DFT results

Cs3KFeCrO8 (space group P3m1) / r2SCAN / quadrupole splitting of ⁵⁷Fe: 0.14 mm/s